First-principles data

Q: What does PBEsol+DMFT give for Au₂PdSn (#160) (same cell size and shape as Au₂CuSn)?
A: The maximum long-time d-shell magnetic moment in the paramagnetic phase is 0.015 Bohr magnetons, the max. d-shell μ_inst is 0.650 Bohr magnetons and the quasiparticle mass renormalisation is 1.009.

Q: What does PBEsol+DMFT give for Br₆LiRb₂Rh (#164)?
A: The maximum long-time d-shell magnetic moment in the paramagnetic phase is 0.000 Bohr magnetons and the max. d-shell μ_inst is 1.119 Bohr magnetons.

Q: What does PBEsol+DMFT give for NbSi (#225)?
A: The maximum long-time d-shell magnetic moment in the paramagnetic phase is 0.116 Bohr magnetons, the max. d-shell μ_inst is 1.717 Bohr magnetons and the quasiparticle mass renormalisation is 1.090.

Task: estimate the PBEsol+DMFT result for NbNi (#11) (same cell size and shape as MoNi).
Answer: maximum long-time d-shell magnetic moment in the paramagnetic phase 0.132 Bohr magnetons, max. d-shell μ_inst 1.737 Bohr magnetons and quasiparticle mass renormalisation 1.237

Task: estimate the PBEsol+DMFT result for Nb₂ReS₈Zr (#156) (+1.6% biaxial strain in (0001), no Poisson relaxation).
Answer: maximum long-time d-shell magnetic moment in the paramagnetic phase 0.311 Bohr magnetons, max. d-shell μ_inst 1.702 Bohr magnetons and quasiparticle mass renormalisation 1.173

Task: estimate the PBEsol+DMFT result for AgNi2VS4 (P-42m).
Answer: maximum long-time d-shell magnetic moment in the paramagnetic phase 0.457 Bohr magnetons, max. d-shell μ_inst 1.765 Bohr magnetons and quasiparticle mass renormalisation 1.971

Q: What does PBEsol+DMFT give for AuNiYZn (#160) ((0001) in-plane biaxial strain of +0.75%)?
A: The maximum long-time d-shell magnetic moment in the paramagnetic phase is 0.055 Bohr magnetons, the max. d-shell μ_inst is 0.941 Bohr magnetons and the quasiparticle mass renormalisation is 1.116.

Q: What does PBEsol+DMFT give for FRuS (#156)?
A: The maximum long-time d-shell magnetic moment in the paramagnetic phase is 0.281 Bohr magnetons, the max. d-shell μ_inst is 1.510 Bohr magnetons and the quasiparticle mass renormalisation is 1.284.

Q: What does PBEsol+DMFT give for CuS₃Sr₂ (#71) (same cell size and shape as Ba₂CuS₃)?
A: The maximum long-time d-shell magnetic moment in the paramagnetic phase is 0.029 Bohr magnetons, the max. d-shell μ_inst is 0.472 Bohr magnetons and the quasiparticle mass renormalisation is 1.015.

Q: What does PBEsol+DMFT give for AuNiP (#129)?
A: The maximum long-time d-shell magnetic moment in the paramagnetic phase is 0.065 Bohr magnetons, the max. d-shell μ_inst is 0.996 Bohr magnetons and the quasiparticle mass renormalisation is 1.153.

Q: What does PBEsol+DMFT give for CoMnNi₄ (#25)?
A: The maximum long-time d-shell magnetic moment in the paramagnetic phase is 3.393 Bohr magnetons and the max. d-shell μ_inst is 3.589 Bohr magnetons.

Task: estimate the PBEsol+DMFT result for NiSiTi (#186).
Answer: maximum long-time d-shell magnetic moment in the paramagnetic phase 0.061 Bohr magnetons, max. d-shell μ_inst 1.616 Bohr magnetons and quasiparticle mass renormalisation 1.201